Calculated properties

| Compound | Space group | System | experiment | Method | Remark | Result |
|---|---|---|---|---|---|---|
| Hf3Rh2Bi2 | I4/mmm | (001) surface | - | r2SCAN | - | E_surf 0.06 J m-2 |
| Nb2N3(001) surface | P-4m2 | - | - | the study of adsorption in HSE06+D4 (starting from r²SCAN's structures) | - | energy of adsorption of hydrogen from D4-corrected HSE06 -1.35 eV |
| Al5B8 | I4/mmm | - | - | r2SCAN | - | heat of formation 0.33 eV atom⁻¹ |
| Ba7Ca16BeBr48 | P31m | - | - | r2SCAN | - | shear modulus of elasticity 7 GPa; elastic modulus 19 GPa |
| NaInS2 | R-3m | - | - | HSE06+D3 | - | heat of formation -1.10 eV atom⁻¹ |
| BiScO4 | P-1 | - | - | r²SCAN+rVV10 | - | computed electronic band gap 1.11 eV |
| N2H8ThW6S20Br14 | P-1 | - | - | HSE06+D3 | - | heat of formation -0.57 eV atom⁻¹ |
| TiZr2Hf4RbN8 | R-3m | - | - | r2SCAN | - | volume 12.5 A^3/atom |
| BaGeC | Cmcm | - | - | LDA | - | net spin moment 0.00 μ_B/atom |
| ReCd8Hg2MgS12 | P1 | - | - | r²SCAN+rVV10 | the magnetic order is undecided | largest atomic magnetic moment 0.18 μ_B; μ_0M 0.00 T; Fermi-level spin polarization magnitude 0.00 %; energy gain of the FM state over the most stable alternative spin configuration -4 meV per magnetic atom |
| Na2Si4O9 | C2/m | - | Na2Si4O9 (ertixiite, cubic): density = 2.34 g/cm³ (calculated from X-ray cell) | r2SCAN | - | density 2.37 g/cm3; energy relative to competing phases 35 meV/atom; cohesive energy 5.88 eV atom⁻¹ |
| SrSbO3(10-1) surface | P21/c | - | - | r2SCAN | perhaps lowered by a distortion | E_surf 0.46 J m-2 |
| Pa3Si | I4/mmm | - | - | r2SCAN | - | shear modulus of elasticity 75 GPa; elastic modulus 184 GPa |
| InAsS4 | I-4 | - | - | derived from HSE06, and from the study of self-trapping (r²SCAN+rVV10, with the carrier's self-interaction removed), with any spin-orbit correction | - | computed energy gap, corrected for any spin-orbit coupling, minus the depth of the self-trapped hole (STH) state measured from the VBM 2.41 eV |
| HfW6O12 | R-3 | (11-20) surface | - | r2SCAN | - | E_surf 0.80 J m-2 |
| UNiBaKO6(001) surface | P4/nmm | on: anion | - | r2SCAN | - | energy of adsorption E_ad of H bound to an anion -1.18 eV |